compound & theory & remark & result \\
\hline
glassy Al$_{13}$Cu$_{64}$La$_{23}$ & r2SCAN & a learned potential made the glass & density (d) 6.969 g/cc; avg. bond length 2.901 Å; energy of formation ΔE$_f$ -0.155 eV per atom \\
Ga$_7$Ge$_{34}$S$_{40}$Si$_{19}$ glass & HSE06 & a learned potential made the glass & calculated band gap excluding tail states 1.86 eV \\
Bi$_{0.5}$Pb$_{0.5}$O$_{1.25}$ glass & r2SCAN & a learned potential made the glass & total dielectric constant (electronic + ionic) 19.5 \\
As$_{27}$Ge$_{18}$Si$_{10}$Te$_{45}$ glass & a learned potential & - & mass per unit volume 4.920 g/cc; total atom concentration 31.68 atoms/nm³; average number of nearest neighbors per atom 2.88 \\
amorphous Si50La26Zr16B8 oxide & r²SCAN+rVV10 & a learned potential made the glass & density (d) 4.039 g/cc; Young's modulus 73.0 GPa; ⟨CN_cation⟩ 5.11; avg. bond length 2.040 Å; energy of formation ΔE$_f$ -3.26 eV per atom \\
amorphous Si63B37 oxynitride with 31% N & r²SCAN with HSE06's shift & a learned potential made the glass & calculated Tauc optical gap 5.80 eV; refractive index (633 nm) 1.596 \\
SiZrO$_x$N$_y$ glass (Si:Zr = 79:21, O:N = 60:40) & r²SCAN+rVV10 & a learned potential made the glass & density (d) 3.285 g/cc; Young's modulus 126 GPa; ⟨CN_cation⟩ 4.33; avg. bond length 1.806 Å; energy of formation ΔE$_f$ -2.25 eV per atom \\
SiBO$_x$N$_y$ glass (Si:B = 79:21, O:N = 29:71) & r²SCAN+rVV10 & a learned potential made the glass & density (d) 2.764 g/cc; Young's modulus 193 GPa; ⟨CN_cation⟩ 3.81; avg. bond length 1.669 Å; energy of formation ΔE$_f$ -1.50 eV per atom \\
SiO$_x$N$_y$ glass (O:N = 72:28) & r2SCAN & a learned potential made the glass & total dielectric constant (electronic + ionic) 5.13 \\
amorphous As22Ga15Ge9S54 & r²SCAN+D3 & a learned potential made the glass & per-atom formation energy -0.320 eV per atom \\
As$_{25}$P$_{15}$Sb$_{25}$Te$_{35}$ glass & r²SCAN with HSE06's shift & a learned potential made the glass & refractive index (1550 nm) 4.993 \\
As$_5$Ge$_{16}$Se$_{79}$ glass & r²SCAN+rVV10 & a learned potential made the glass & density (d) 4.255 g/cc; Young's modulus 13.7 GPa; average number of nearest neighbors per atom 2.37; avg. bond length 2.379 Å; energy of formation ΔE$_f$ -0.0738 eV per atom \\
amorphous As24Ge11.5Si10Se54.5 & a learned potential & - & mass per unit volume 3.904 g/cc; total atom concentration 32.57 atoms/nm³; average number of nearest neighbors per atom 2.678 \\
Si$_{0.54}$B$_{0.35}$Mg$_{0.11}$O$_{1.715}$ glass & r²SCAN with HSE06's shift & a learned potential made the glass & calculated Tauc optical gap 7.50 eV; refractive index (633 nm) 1.476 \\
Zr$_{0.6}$Ti$_{0.4}$O$_2$ glass & r²SCAN with HSE06's shift & a learned potential made the glass & calculated Tauc optical gap 4.22 eV; refractive index (633 nm) 2.274 \\
SiAlYO$_x$N$_y$ glass (Si:Al:Y = 50:33:17, O:N = 70:30) & r²SCAN+rVV10 & a learned potential made the glass & density (d) 3.337 g/cc; Young's modulus 139 GPa; ⟨CN_cation⟩ 4.55; avg. bond length 1.896 Å; energy of formation ΔE$_f$ -2.60 eV per atom \\
Ge$_{43}$Se$_{57}$ glass & r²SCAN with HSE06's shift & a learned potential made the glass; this method failed a lab check: Tauc gap, between like materials & calculated Tauc optical gap 1.20 eV \\
amorphous Zn62W20Ge18 oxide & r²SCAN+rVV10 & a learned potential made the glass & density (d) 5.846 g/cc; Young's modulus 70.9 GPa; ⟨CN_cation⟩ 4.52; avg. bond length 1.918 Å; energy of formation ΔE$_f$ -1.84 eV per atom \\
La$_{0.5}$Ba$_{0.25}$Zr$_{0.25}$O$_{1.5}$ glass & r²SCAN+rVV10 & a learned potential made the glass & density (d) 5.754 g/cc; Young's modulus 67.6 GPa; ⟨CN_cation⟩ 6.22; avg. bond length 2.448 Å; energy of formation ΔE$_f$ -3.54 eV per atom \\
Zn$_{0.6}$Ge$_{0.2}$W$_{0.2}$O$_{1.6}$ glass & r²SCAN+rVV10 & a learned potential made the glass & density (d) 5.717 g/cc; Young's modulus 67.3 GPa; ⟨CN_cation⟩ 4.50; avg. bond length 1.914 Å; energy of formation ΔE$_f$ -1.84 eV per atom \\
SiCaO$_x$N$_y$ glass (Si:Ca = 94:6, O:N = 6:94) & r²SCAN+rVV10 & a learned potential made the glass & density (d) 2.990 g/cc; Young's modulus 231 GPa; ⟨CN_cation⟩ 4.17; avg. bond length 1.813 Å; energy of formation ΔE$_f$ -1.21 eV per atom \\
As$_{29}$S$_{56.8}$Te$_{14.2}$ glass & r²SCAN+D3 & a learned potential made the glass & per-atom formation energy -0.00477 eV per atom \\
glassy B$_{20}$Co$_{20}$Fe$_{55}$Ta$_5$ & r2SCAN & a learned potential made the glass & density (d) 8.364 g/cc; average number of nearest neighbors per atom 12.3; avg. bond length 2.484 Å; energy of formation ΔE$_f$ -0.00239 eV per atom \\
SiYO$_x$N$_y$ glass (Si:Y = 76:24, O:N = 75:25) & r2SCAN & a learned potential made the glass & total dielectric constant (electronic + ionic) 8.50 \\